DFT results

Q: What does HISS give for a (11-20)-oriented surface of ordered Hg0.75Zn0.25Te in R3m (film 11.3 angstroms in thickness)?
A: The IP is 5.6 eV.

Q: What does r2SCAN+rVV10 give for S substituting for O (3-fold site) in PdAgO3 in Cmmm (1 in 18)?
A: The DOS within ~0.4 eV of E_F is 0.365 states/eV per atom.

Q: What does N12 give for an In dopant on a Si site in NbNiSi in P4/nmm (sublattice concentration 1/8)?
A: The DOS within ~0.4 eV of E_F is 0.729 states/eV per atom.

Task: estimate the r2SCAN+rVV10 result for the (110) surface of Zr3FeN in Cmcm (6.2 Å film).
Answer: DOS within ~0.2 eV of E_F 0.820 states/eV per atom

Q: What does r2SCAN give for a neutral Te-on-Pd antisite in Pd2Te3 in R-3m (35-atom cell)?
A: The DOS within ~0.4 eV of E_F is 0.512 states/eV per atom.

Q: What does r2SCAN-L give for a neutral Ni vacancy in Al6CoNi2Ru3 in I4/mmm (supercell of 24 atoms)?
A: The DOS within ~0.4 eV of E_F is 0.288 states/eV per atom.

Q: What does HSEsol give for a Pb dopant on a Sn site (site 1 of 4) in Ba2Ga3Sn5 in C222 (sublattice concentration 1/15)?
A: The DOS within ~0.4 eV of E_F is 0.341 states/eV per atom.

Q: What does r2SCAN give for As7Ga5In3Sb in P1?
A: The computed energy separation between the highest filled and lowest empty states is 0.000 eV.

Q: What does PBEsol give for La3PS2 in C2/m?
A: The formation energy is -2.1 eV atom⁻¹.

Task: estimate the PET-OMAD-S (machine-learned potential) result for Sc10Sb3As5Se2 in Pm.
Answer: polycrystalline shear wave velocity 3.032 km s⁻¹ and Debye temperature from elastic constants 361.9 K

Q: What does HSE06 give for a Sc dopant on an Y site (6-fold site) in I12RuY7 in R-3 (sublattice concentration 1/14)?
A: The total magnetic moment per cell is 2 μB and the maximum spin magnetic moment on a single atom is 0.749 μB.

Task: estimate the r2SCAN result for IO6PbSc in P312 (remark: doubtful).
Answer: formation energy -1.7 eV atom⁻¹

Task: estimate the HSE06+D3 result for a sheet of ZrP2O6F2 in P-3m1 (1 layer).
Answer: cleaving energy 0.2 J/m²

Q: What does WC give for a (10-10)-oriented surface of AlLa3Pd6Zn2 in P-3m1 (film 9.8 angstroms in thickness) (remark: doubtful: it includes the strain energy of another functional's geometry)?
A: The surface formation energy is 1.3 J/m².

Task: estimate the MACE-MPA-0 (machine-learned potential) result for a Mg dopant on a Zn site (site 2 of 3) in Al3La2SiZn4 in C222 (sublattice concentration 1/12).
Answer: ΔE_sub 0.5 eV

Q: What does PET-OMat-S (machine-learned potential) give for a neutral Sc vacancy (3-fold site) in Sc5Ni2Sn in Fmmm (32-atom cell, from the pure elements)?
A: The defect formation enthalpy ΔH_f is 2.1 eV.